HSE predicts that the beta-silver gallium oxide(0 1 0) surface (3.5 Å thick) has a surface energy of 0.98 J/m2.
r²SCAN gives the rhombohedral Ni3Ge2(0001) surface in R-3m (18.3 Å thick) a surface energy of 1.43 J/m2.
DFT-LDA predicts that the tetragonal MoRh3Zn2(1 0 1) surface in P4/mmm (5.4 Å thick) (remark: doubtful: it includes the strain energy of another functional's geometry) has a surface energy of 2.52 J/m2.
HISS predicts that the rhombohedral Ta2Co3Au2(0001) surface in R-3m (6.6 Å thick) (remark: doubtful: it includes the strain energy of another functional's geometry) has a surface energy of 0.09 J/m2.
GGA-PBEsol predicts that the (101) surface of PtIn4 in P4/nbm (8.5 Å film) has a surface energy of 0.75 J/m2.
rev-vdW-DF2 predicts that the orthorhombic TaNbGe(0 0 1) surface in Pnma (8.4 Å thick) (remark: doubtful: it includes the strain energy of another functional's geometry) has a surface energy of 2.39 J/m2.
optPBE-vdW predicts that the hexagonal strontium telluride(10-10) surface in P63/mmc (11.9 Å thick) (remark: doubtful: it includes the strain energy of another functional's geometry) has a surface energy of 0.58 J/m2.
OFR2 gives the monoclinic ordered CaGa1.5Al0.5(0 1 0) surface in Cm (9.0 Å thick) (remark: doubtful: it includes the strain energy of another functional's geometry) a surface energy of 0.98 J/m2.
HSE gives the tetragonal AuCu2Zn(1 0 0) surface in I4/mmm (3.8 Å thick) (remark: doubtful: it includes the strain energy of another functional's geometry) a surface energy of 1.23 J/m2.
r2SCAN+D3(BJ)+SOC gives the (001) surface of Y6Ru5Ag in Immm (14.3 Å film) (remark: doubtful: it includes the strain energy of another functional's geometry) a surface energy of 2.03 J/m2.
vdW-DF-cx predicts that the tetragonal TiPd4(1 1 0) surface in I4/m (8.7 Å thick) (remark: doubtful: it includes the strain energy of another functional's geometry) has a surface energy of 2.13 J/m2.
EAM (force field) gives the (100) surface of Pt4Cu3Al in C2/m (3.9 Å film) a surface energy of 2.36 J/m2.
r²SCAN predicts that the tetragonal InSn2Sb(1 1 0) surface in I-42d (4.6 Å thick) has a surface energy of 0.50 J/m2.
MACE-MPA-0 (machine-learned potential) predicts that the tetragonal ordered Ta0.1Nb0.9(1 1 0) surface in P4/mmm (9.2 Å thick) has a surface energy of 2.05 J/m2.
HSE gives the (110) surface of Ba2GaSn6 in Fm-3m (14.4 Å film) (remark: doubtful: it includes the strain energy of another functional's geometry) a surface energy of 0.34 J/m2.
r2SCAN+D3(BJ)-ATM predicts that the trigonal Ba2Zn2O2SeTe(11-20) surface in P3m1 (8.4 Å thick) has a surface energy of 0.54 J/m2.